First-principles data

Formula	Case	Method	Remark	¹⁷O QCC (C_Q) [MHz]
InGaZnO4 in the amorphous state	O atom (bonded to 1 In, 1 Ga and 1 Zn; 2.87 Å from the defect) at an O vacancy holding one H (charge -1; as H on metal; the missing O was bonded to 3 In and 1 Ga; nearest metals In at 1.6 Å, In at 1.8 Å, In at 2.2 Å, Zn at 3.5 Å and Ga at 3.6 Å)	HSE06 on r²SCAN geometries	such values missed their lab check; a learned potential made the glass; metals trap two of the electrons, and in HSE06 such forms are almost never as stable as charge +1	4.10